Relaxed structures from a DFT study of N on Si's site at the Si core of the 30° Shockley partial in SiC (F-43m)

They can include metastable forms and reference structures, such as a clean host or a free molecule. Learned potentials proposed many of the starting structures, and made any amorphous part.

The defect in the dipole's cell (C288NSi287, charge +2, net moment 1 μB), relaxed in r2SCAN:
576
Lattice="16.4965 -15.1155 0.7512 15.6266 15.1155 -0.6638 0 0 12.3218" pbc="T T T"
C 9.606 7.232 -0.275
Si 20.337 5.351 -0.164
C 20.323 7.224 -0.172
Si 11.4 7.859 -0.196
Si 22.094 7.853 -0.23
C 11.415 9.765 -0.182
C 16.858 2.198 -0.051
Si 13.272 2.826 -0.09
Si 18.615 2.835 -0.074
C 13.222 4.713 -0.143
C 18.574 4.715 -0.121
Si 15.002 5.339 -0.121
C 14.985 7.227 -0.135
Si 16.765 7.852 -0.129
C 16.768 9.738 -0.107
Si 13.215 10.376 -0.117
Si 18.547 10.362 -0.125
C 18.564 12.246 -0.075
C 13.253 12.273 -0.052
Si 11.669 0.299 0.042
Si 16.945 0.314 0.036
Si 15.059 12.9 -0.028
C 9.976 -0.365 0.115
Si 9.99 -2.254 0.228
Si 20.656 -2.182 0.182
C 22.526 -5.325 0.317
C 24.334 -2.748 0.335
Si 8.255 -4.819 0.364
Si 24.317 -4.686 0.385
C 8.274 -2.999 0.359
C 6.466 -5.4 0.451
Si 4.704 -2.237 0.545
Si 26.153 -2.182 0.642
C 4.729 -0.34 0.656
Si 3.042 0.317 0.74
C 31.652 -0.319 0.829
C 26.3 -0.29 0.943
Si 29.899 0.325 0.877
C 3.232 2.209 0.911
Si 5.057 2.818 0.973
Si 26.539 2.912 1.137
C 5.097 4.713 1.057
C 26.548 4.769 1.169
Si 6.903 5.315 1.188
Si 8.707 7.868 1.239
C 7.366 -0.505 1.258
C 8.784 2.143 1.317
C 24.769 2.325 1.274
C 10.524 4.702 1.327
Si 23.002 5.365 1.278
C 22.993 7.232 1.286
Si 10.565 2.808 1.384
Si 21.266 2.854 1.41
C 15.904 4.712 1.428
C 21.24 4.726 1.366
Si 12.311 5.336 1.379
Si 17.675 5.342 1.418
C 12.3 7.232 1.359
C 17.657 7.224 1.407
Si 14.089 7.855 1.401
Si 19.431 7.851 1.379
C 14.099 9.748 1.424
C 19.43 9.729 1.397
Si 15.889 10.371 1.442
Si 24.762 0.523 1.478
C 14.183 2.196 1.474
C 19.523 2.206 1.47
Si 15.951 2.827 1.476
C 15.924 12.263 1.501
Si 17.715 12.894 1.492
C 12.53 -0.325 1.62
C 17.87 -0.315 1.584
C 23.143 -0.298 1.552
Si 9 0.267 1.57
Si 14.285 0.311 1.585
Si 19.623 0.327 1.557
C 14.392 -12.9 1.687
Si 16.184 -12.27 1.667
C 16.229 -10.381 1.728
Si 18.019 -9.754 1.741
Si 16.226 -4.716 1.738
C 16.185 -2.831 1.688
Si 12.613 -2.21 1.706
Si 17.954 -2.201 1.685
Si 12.697 -9.729 1.778
C 12.694 -7.855 1.795
C 18.034 -7.862 1.764
Si 14.47 -7.227 1.764
Si 19.822 -7.239 1.8
C 14.452 -5.345 1.752
C 19.817 -5.343 1.782
Si 10.891 -4.736 1.814
Si 21.602 -4.715 1.83
C 10.859 -2.855 1.779
C 21.573 -2.816 1.767
Si 7.359 -2.307 1.839
Si 23.351 -2.178 1.801
C 23.415 -7.885 1.918
Si 9.141 -7.252 1.892
C 9.128 -5.387 1.906
C 25.218 -5.329 1.962
Si 5.577 -4.768 2.006
C 5.589 -2.897 2.035
Si 27.023 -4.73 2.105
Si 5.793 0.271 2.112
C 27.06 -2.829 2.177
Si 28.879 -2.217 2.253
C 2.174 -0.326 2.271
Si 0.428 0.317 2.318
C 29.01 -0.319 2.406
Si 27.299 0.345 2.493
C 5.986 2.151 2.503
C 27.38 2.233 2.645
Si 25.667 5.392 2.73
Si 7.815 2.741 2.78
Si 23.878 2.945 2.831
C 7.811 4.662 2.765
C 23.887 4.785 2.815
Si 9.605 5.317 2.84
C 9.606 7.229 2.806
Si 22.099 7.857 2.848
C 13.218 4.71 2.938
Si 20.342 5.352 2.915
C 14.984 7.227 2.945
C 20.327 7.227 2.907
Si 11.4 7.854 2.888
C 11.415 9.756 2.907
C 11.484 2.183 2.967
C 16.862 2.198 3.028
C 22.163 2.228 2.953
Si 13.265 2.82 2.992
Si 18.618 2.834 3.005
C 18.578 4.715 2.958
Si 15 5.338 2.959
Si 16.766 7.854 2.951
C 16.773 9.743 2.973
Si 13.213 10.372 2.969
Si 18.556 10.367 2.954
C 13.251 12.268 3.039
C 18.595 12.258 3.004
C 15.204 -0.319 3.129
C 20.504 -0.311 3.132
Si 11.587 0.301 3.134
Si 16.957 0.314 3.113
Si 22.219 0.35 3.068
Si 15.053 12.897 3.058
C 17.052 -12.904 3.197
Si 13.537 -12.255 3.249
Si 18.854 -12.276 3.21
C 13.518 -2.839 3.245
Si 15.278 -2.204 3.217
C 9.793 -0.345 3.215
C 13.568 -10.372 3.301
C 18.903 -10.385 3.282
Si 20.701 -9.766 3.337
Si 15.352 -9.745 3.279
C 15.357 -7.859 3.3
Si 11.807 -7.231 3.348
Si 17.139 -7.233 3.301
C 11.79 -5.358 3.34
C 17.125 -5.345 3.288
Si 13.557 -4.721 3.293
Si 18.905 -4.721 3.305
C 18.864 -2.831 3.251
Si 9.946 -2.221 3.313
Si 20.634 -2.2 3.269
C 10.035 -7.868 3.408
C 20.721 -7.867 3.354
Si 22.515 -7.246 3.431
C 22.521 -5.332 3.398
Si 8.221 -4.739 3.45
C 24.326 -2.757 3.416
C 6.46 -5.385 3.53
Si 24.314 -4.694 3.468
C 8.181 -2.823 3.45
Si 4.765 -2.246 3.621
Si 26.164 -2.203 3.714
C 4.939 -0.352 3.712
Si 3.138 0.301 3.803
C 31.64 -0.322 3.925
C 26.37 -0.31 4.008
Si 29.901 0.324 3.978
C 3.255 2.196 3.985
Si 5.071 2.806 4.046
Si 24.752 0.526 4.111
C 5.102 4.706 4.13
Si 26.545 2.913 4.216
C 26.551 4.77 4.249
Si 6.905 5.313 4.266
Si 8.706 7.866 4.32
C 8.75 2.125 4.416
C 24.779 2.331 4.351
C 10.516 4.692 4.41
Si 22.995 5.386 4.376
C 12.299 7.227 4.442
C 22.989 7.246 4.375
Si 10.552 2.794 4.471
Si 21.26 2.855 4.495
C 15.905 4.712 4.507
C 21.238 4.729 4.45
Si 12.308 5.33 4.461
Si 17.676 5.341 4.497
C 17.657 7.223 4.486
Si 19.431 7.85 4.459
Si 14.089 7.851 4.483
C 14.101 9.744 4.506
C 19.428 9.727 4.48
Si 15.89 10.369 4.522
C 23.194 -0.279 4.639
Si 14.289 0.31 4.646
C 14.185 2.196 4.551
C 19.517 2.204 4.554
Si 15.952 2.827 4.554
C 15.927 12.261 4.579
Si 17.718 12.895 4.565
Si 16.182 -12.268 4.75
C 12.538 -0.328 4.668
C 17.852 -0.318 4.677
Si 19.597 0.322 4.655
C 14.389 -12.9 4.771
C 16.228 -10.38 4.81
Si 18.018 -9.752 4.822
C 18.032 -7.861 4.845
Si 14.47 -7.227 4.846
C 14.45 -5.346 4.835
Si 16.223 -4.718 4.821
C 10.86 -2.859 4.835
C 16.179 -2.833 4.773
C 21.575 -2.813 4.848
Si 12.614 -2.212 4.773
Si 17.945 -2.204 4.77
Si 8.929 0.259 4.822
Si 12.7 -9.728 4.859
C 12.694 -7.854 4.878
Si 19.821 -7.239 4.881
C 19.816 -5.343 4.863
Si 10.892 -4.737 4.882
Si 21.602 -4.715 4.911
Si 23.358 -2.167 4.885
C 23.415 -7.888 4.997
Si 9.14 -7.248 4.956
C 9.129 -5.386 4.953
C 25.216 -5.331 5.044
Si 5.575 -4.774 5.098
C 5.577 -2.907 5.147
Si 7.337 -2.3 5.101
Si 27.019 -4.73 5.191
C 27.049 -2.823 5.269
Si 28.87 -2.213 5.341
C 2.189 -0.324 5.32
Si 0.439 0.316 5.38
Si 5.717 0.287 5.365
C 28.976 -0.313 5.506
Si 27.243 0.36 5.598
C 5.953 2.175 5.602
C 7.338 -0.493 5.68
C 27.371 2.237 5.73
C 7.806 4.671 5.847
Si 25.662 5.394 5.811
Si 7.796 2.756 5.871
Si 23.884 2.906 5.916
C 23.89 4.764 5.899
Si 9.604 5.319 5.921
C 9.606 7.229 5.887
Si 22.094 7.855 5.934
C 11.501 2.185 6.045
C 22.161 2.227 6.033
C 13.222 4.712 6.018
C 18.574 4.714 6.039
Si 15.002 5.339 6.039
Si 20.337 5.352 5.997
C 14.985 7.226 6.026
C 20.323 7.225 5.989
Si 11.401 7.855 5.97
Si 16.765 7.851 6.031
C 11.416 9.76 5.989
Si 13.215 10.372 6.049
Si 18.548 10.361 6.035
Si 22.253 0.356 6.144
C 16.856 2.197 6.11
Si 13.272 2.825 6.07
Si 18.613 2.834 6.087
C 16.769 9.737 6.054
C 18.565 12.246 6.087
C 13.254 12.269 6.119
Si 15.06 12.897 6.139
C 15.184 -0.319 6.215
C 20.522 -0.307 6.207
Si 11.67 0.299 6.202
Si 16.942 0.313 6.199
C 17.057 -12.905 6.273
Si 13.534 -12.257 6.333
Si 18.86 -12.277 6.285
C 13.506 -2.835 6.327
C 18.864 -2.83 6.331
Si 15.27 -2.204 6.299
Si 20.633 -2.197 6.347
C 9.976 -0.365 6.276
C 13.568 -10.374 6.383
C 18.905 -10.386 6.357
Si 20.703 -9.771 6.414
Si 15.351 -9.745 6.36
C 15.357 -7.86 6.381
C 20.721 -7.87 6.434
Si 11.802 -7.228 6.429
Si 17.139 -7.234 6.382
C 11.78 -5.351 6.422
C 17.126 -5.346 6.369
Si 13.551 -4.718 6.374
Si 18.905 -4.72 6.385
Si 9.991 -2.253 6.389
C 10.026 -7.856 6.489
Si 22.515 -7.249 6.511
C 22.519 -5.335 6.479
Si 8.255 -4.818 6.526
Si 24.31 -4.695 6.549
C 8.275 -2.998 6.52
C 24.314 -2.761 6.498
C 6.466 -5.399 6.613
Si 4.705 -2.238 6.706
Si 26.137 -2.187 6.802
C 4.73 -0.341 6.817
Si 3.043 0.317 6.902
C 31.656 -0.321 7.003
C 26.265 -0.279 7.107
Si 29.905 0.323 7.055
C 3.233 2.208 7.073
Si 5.057 2.818 7.134
C 5.097 4.712 7.218
Si 26.536 2.909 7.297
C 26.546 4.766 7.328
C 7.367 -0.505 7.419
Si 6.903 5.315 7.35
Si 8.707 7.867 7.4
C 8.785 2.143 7.478
C 24.764 2.315 7.45
Si 10.565 2.808 7.545
C 10.524 4.702 7.489
C 21.236 4.731 7.53
Si 12.312 5.335 7.541
Si 22.994 5.38 7.455
C 12.301 7.23 7.523
C 22.989 7.243 7.459
Si 19.431 7.852 7.54
C 14.183 2.196 7.636
C 19.516 2.207 7.633
Si 15.95 2.827 7.637
Si 21.257 2.859 7.571
C 15.904 4.712 7.588
Si 17.675 5.342 7.579
C 17.657 7.224 7.567
Si 14.091 7.853 7.563
C 14.102 9.745 7.587
C 19.43 9.73 7.558
Si 15.891 10.369 7.604
C 23.135 -0.296 7.716
Si 9.001 0.267 7.731
Si 14.284 0.31 7.747
Si 19.61 0.325 7.73
Si 24.731 0.525 7.701
C 15.926 12.261 7.665
Si 17.717 12.894 7.654
C 14.395 -12.902 7.85
Si 16.187 -12.27 7.829
Si 17.949 -2.202 7.85
C 12.53 -0.326 7.782
C 17.861 -0.316 7.755
C 16.229 -10.381 7.89
Si 18.02 -9.754 7.902
Si 12.697 -9.731 7.938
C 18.033 -7.863 7.925
Si 14.469 -7.228 7.925
C 14.451 -5.346 7.913
C 19.815 -5.345 7.943
Si 16.225 -4.718 7.9
C 10.858 -2.855 7.941
C 16.181 -2.832 7.852
C 21.565 -2.819 7.928
Si 12.613 -2.21 7.868
C 12.693 -7.856 7.956
Si 19.821 -7.24 7.961
Si 10.891 -4.735 7.976
Si 21.598 -4.716 7.99
Si 7.359 -2.306 8
Si 23.337 -2.175 7.961
C 23.415 -7.886 8.08
Si 9.139 -7.249 8.057
C 9.127 -5.385 8.069
C 25.217 -5.33 8.123
Si 5.577 -4.767 8.168
C 5.589 -2.897 8.196
Si 27.017 -4.72 8.271
C 27.044 -2.806 8.347
Si 5.794 0.271 8.273
Si 28.868 -2.217 8.419
C 2.177 -0.327 8.434
Si 0.431 0.317 8.484
C 28.978 -0.32 8.584
Si 27.265 0.363 8.668
C 5.987 2.151 8.665
C 27.388 2.236 8.796
Si 7.816 2.741 8.941
C 7.812 4.663 8.927
Si 25.663 5.38 8.891
Si 23.873 2.926 8.994
C 23.887 4.77 8.985
Si 9.606 5.318 9.001
C 9.607 7.23 8.967
Si 11.401 7.856 9.048
Si 22.096 7.862 9.014
C 11.484 2.183 9.128
C 22.155 2.236 9.107
C 13.219 4.709 9.099
C 18.575 4.717 9.12
Si 15 5.338 9.12
Si 20.338 5.355 9.078
C 14.985 7.226 9.107
C 20.324 7.23 9.07
Si 16.767 7.853 9.112
C 16.775 9.742 9.134
C 11.415 9.761 9.065
Si 13.214 10.373 9.128
Si 18.557 10.367 9.116
Si 22.249 0.366 9.227
C 16.86 2.199 9.19
Si 13.265 2.82 9.153
Si 18.615 2.836 9.167
C 13.249 12.268 9.197
C 18.596 12.258 9.165
Si 15.052 12.897 9.218
C 15.202 -0.32 9.294
C 20.525 -0.302 9.3
Si 11.587 0.301 9.295
Si 16.953 0.315 9.279
C 17.053 -12.904 9.36
Si 13.542 -12.255 9.408
Si 18.856 -12.275 9.372
C 18.904 -10.383 9.443
Si 15.352 -9.744 9.44
C 17.128 -5.343 9.449
C 13.517 -2.841 9.407
C 18.87 -2.825 9.414
Si 15.277 -2.205 9.38
Si 20.642 -2.186 9.43
C 9.792 -0.345 9.377
C 13.567 -10.374 9.461
Si 20.702 -9.764 9.499
C 15.357 -7.859 9.461
C 20.722 -7.864 9.515
Si 11.804 -7.236 9.509
Si 17.14 -7.231 9.462
C 11.789 -5.361 9.501
Si 13.556 -4.723 9.454
Si 18.909 -4.715 9.466
Si 9.946 -2.221 9.474
C 10.034 -7.876 9.57
Si 22.516 -7.243 9.592
C 22.524 -5.327 9.558
Si 8.22 -4.738 9.613
Si 24.316 -4.692 9.626
C 8.181 -2.822 9.612
C 24.322 -2.762 9.56
C 6.458 -5.381 9.694
Si 4.766 -2.246 9.782
Si 26.114 -2.149 9.872
C 4.941 -0.352 9.873
Si 3.141 0.302 9.964
C 31.632 -0.321 10.084
Si 29.89 0.327 10.141
N 24.752 0.57 10.101
C 3.257 2.197 10.146
C 26.154 -0.18 10.19
Si 5.072 2.808 10.207
C 5.103 4.708 10.291
C 24.782 2.119 10.444
Si 26.534 2.856 10.366
C 26.529 4.729 10.406
Si 6.906 5.315 10.426
Si 22.995 5.378 10.534
C 22.989 7.241 10.536
Si 8.708 7.87 10.48
C 8.751 2.125 10.577
Si 10.552 2.794 10.633
C 10.517 4.693 10.571
C 21.236 4.731 10.611
Si 12.308 5.331 10.622
C 12.299 7.228 10.601
C 17.657 7.223 10.648
Si 14.09 7.852 10.643
Si 19.43 7.851 10.621
C 19.427 9.727 10.642
C 23.391 -0.165 10.693
C 14.185 2.196 10.713
C 19.518 2.208 10.715
Si 15.952 2.827 10.717
Si 21.26 2.859 10.651
C 15.904 4.712 10.669
Si 17.675 5.342 10.659
C 14.101 9.745 10.665
Si 15.891 10.37 10.682
C 15.927 12.261 10.738
Si 17.719 12.895 10.725
C 12.537 -0.328 10.829
C 17.86 -0.315 10.839
Si 14.288 0.31 10.809
Si 19.61 0.328 10.812
C 14.388 -12.898 10.932
Si 16.182 -12.266 10.911
C 16.182 -2.832 10.934
Si 12.613 -2.213 10.935
Si 17.951 -2.201 10.932
C 16.229 -10.377 10.971
Si 12.689 -9.747 11.019
Si 18.02 -9.747 10.983
C 12.687 -7.867 11.039
C 18.038 -7.854 11.006
Si 14.467 -7.233 11.007
Si 19.829 -7.228 11.042
C 14.449 -5.349 10.996
C 19.831 -5.324 11.023
Si 10.892 -4.739 11.043
Si 16.225 -4.718 10.982
C 10.859 -2.861 10.996
C 21.615 -2.761 11.004
Si 23.423 -2.106 11.028
Si 8.929 0.259 10.983
Si 9.139 -7.254 11.117
C 9.128 -5.39 11.114
Si 21.624 -4.689 11.07
C 23.416 -7.884 11.157
C 25.218 -5.325 11.202
Si 5.574 -4.772 11.261
Si 27.017 -4.712 11.339
C 5.576 -2.906 11.309
Si 7.337 -2.299 11.262
C 27.041 -2.792 11.407
Si 28.863 -2.203 11.492
C 2.189 -0.324 11.478
Si 0.439 0.317 11.537
Si 5.718 0.288 11.527
C 28.936 -0.305 11.641
Si 27.183 0.371 11.743
C 7.338 -0.493 11.841
C 5.954 2.176 11.763
C 27.368 2.241 11.894
Si 7.797 2.756 12.032
Si 23.907 2.844 12.038
C 7.806 4.672 12.008
C 23.905 4.723 12.029
Si 25.664 5.378 11.966
Si 9.604 5.32 12.082
C 11.501 2.185 12.206
C 22.167 2.234 12.188
C 20.57 -0.297 12.345
Si 22.326 0.382 12.268
C 17.057 -12.904 12.433
Si 18.86 -12.276 12.446
C 15.185 -0.318 12.375
Si 13.529 -12.258 12.494
C 13.565 -10.376 12.543
C 18.906 -10.383 12.517
Si 15.35 -9.745 12.52
C 15.358 -7.859 12.542
Si 17.142 -7.23 12.542
C 17.132 -5.341 12.529
Si 13.551 -4.72 12.535
Si 18.913 -4.712 12.546
C 13.507 -2.836 12.488
C 18.88 -2.821 12.49
Si 15.271 -2.203 12.459
Si 20.705 -9.768 12.575
C 10.026 -7.867 12.647
C 20.724 -7.865 12.594
Si 11.8 -7.233 12.589
C 11.78 -5.355 12.582
Si 22.517 -7.243 12.67
